{"compound": "amorphous SiO2 terminated with 2.1 OSiMe3 and 2.1 OH per nm²", "system": "C atom (in C5H8O2; bonded to O and 2 C, and to C of the surface) of reacted acetylacetone (enol) (turned into C6H11O2 (with CH3 from the slab, on Si)), coverage 0.69 × 10¹⁴ cm⁻²", "method": "PBEsol ΔSCF on r²SCAN+rVV10 geometries", "remark": "its lab check passed, but had no case like this; one small patch, and a learned potential made the glass; the surface is metastable, as it has a lower form; other products may be lower", "core-level C 1s binding energy (from the vacuum level of the adsorbate-free surface, calibrated to one measured line) [eV]": 291.50}
{"compound": "hydroxylated monoclinic HfO2(-111), with 2.3 terminal OH and 2.3 bridging OH per nm²", "system": "C atom (bonded to 3 H and Si; C-Si 1.87 Å) of intact adsorbed SiMe2Cl2, coverage 0.76 per nm²", "method": "r²SCAN ΔSCF on r²SCAN+rVV10 geometries", "remark": "its lab check passed, but had no case like this; partly dissociated, with a bond stretched by over 18%; at best metastable, as a reacted form is lower", "core-level C 1s binding energy (from the vacuum level of the adsorbate-free surface, calibrated to one measured line) [eV]": 289.30}
{"compound": "hydroxylated (0001) surface of α-Al2O3 with a bridging OH density of 15.3 nm⁻²", "system": "C atom (in a molecule with no bond to the surface; bonded to O and Co; one of 2 alike) of intact adsorbed CoCp(CO)2, coverage 0.73 × 10¹⁴ cm⁻²", "method": "r²SCAN ΔSCF on r²SCAN+rVV10 geometries", "remark": "its lab check passed, but had no case like this; less sure, as electrons probably drifted into a level that the hole pulls down", "core-level C 1s binding energy (from the vacuum level of the adsorbate-free surface, calibrated to one measured line) [eV]": 292.13}